First-principles data

Task: estimate the PBEsol result for Y4Zn2SnSiN8 in Cm, no. 8.
Answer: energy of formation -0.94 eV per atom

Task: estimate the MS1 result for RbMgMnCl6 in C2, no. 5 (remark: doubtful: it includes the strain energy of another functional's geometry).
Answer: energy of formation -1.66 eV per atom

Task: estimate the SevenNet-0 (machine-learned potential) result for ordered CoGa0.75Al0.25 in P4/mmm, no. 123.
Answer: energy of formation -0.39 eV per atom

Q: What does PET-OMAD-S (machine-learned potential) give for SrLa2Ag in P4mm (remark: doubtful: it relaxed to a cell whose proportions differ from the given one's by over 8%)?
A: The energy of formation is -0.13 eV per atom.

Q: What does r²SCAN give for HfZr3GaSi in C2, no. 5?
A: The energy of formation is -0.67 eV per atom.

Task: estimate the optB88-vdW result for Mg2NF in Fd-3m, no. 227 (remark: doubtful: it includes the strain energy of another functional's geometry).
Answer: energy of formation -2.15 eV per atom

Task: estimate the r²SCAN result for HfNbPt14 in Cmmm, no. 65.
Answer: energy of formation -0.50 eV per atom

Q: What does LDA give for an atomically thin sheet of VOF3 in Cmc21, no. 36 (layer number N = 1) (remark: doubtful: it includes the strain energy of another functional's geometry)?
A: The energy of formation is -2.76 eV per atom.

Task: estimate the r²SCAN result for CoSbP in P21/c, no. 14.
Answer: energy of formation -0.33 eV per atom

Task: estimate the HSE06 result for In4AlGaAs4Sb2 in C2/m, no. 12 (remark: doubtful: it includes the strain energy of another functional's geometry).
Answer: energy of formation -0.06 eV per atom

Task: estimate the HSE06 result for Mn2GaGe in I4mm, no. 107 (remark: doubtful: it includes the strain energy of another functional's geometry).
Answer: energy of formation 0.07 eV per atom

Task: estimate the TM result for Nb2Mo3Si10 in Fmmm, no. 69 (remark: doubtful: it includes the strain energy of another functional's geometry).
Answer: energy of formation -0.66 eV per atom

Task: estimate the TM result for CsLiCd3O4 in Cm, no. 8 (remark: doubtful: it includes the strain energy of another functional's geometry).
Answer: energy of formation -1.26 eV per atom

Task: estimate the HSE06 result for RhCo in P4mm, no. 99 (remark: doubtful: it includes the strain energy of another functional's geometry).
Answer: energy of formation -0.11 eV per atom

Q: What does LDA give for HfTi2Fe3Rh3Ga3 in Imm2, no. 44 (remark: doubtful: it includes the strain energy of another functional's geometry)?
A: The energy of formation is -0.71 eV per atom.

Q: What does SOGGA give for CaMg5La4 in P4/mmm, no. 123 (remark: doubtful: it includes the strain energy of another functional's geometry)?
A: The energy of formation is -0.07 eV per atom.